Computed values

Within r2SCAN+rVV10 shifted to the HSE06 gap, triclinic C<sub>27</sub>H<sub>28</sub>AsI<sub>2</sub>PPd (P1) is found to have an onset of direct absorption at 1 per μm of 2.95 eV, a computed onset above band gap of 0.07 eV, an onset of direct absorption at 10 per μm of 2.95 eV, a direct absorption at 589 nm of 0.00 per μm and an efficiency of an ideal solar cell 0.5 μm thick by direct absorption of 4.9 %.
monoclinic C<sub>2</sub>H<sub>4</sub>N<sub>5</sub>NaO<sub>6</sub> (C2/c) was studied in r2SCAN+rVV10 shifted to the HSE06 gap, where its onset of direct absorption at 1 per μm equals 4.27 eV, its computed onset above band gap equals 0.00 eV, its onset of direct absorption at 10 per μm equals 4.30 eV, its direct absorption at 589 nm equals 0.00 per μm and its efficiency of an ideal solar cell 0.5 μm thick by direct absorption equals 0.0 %.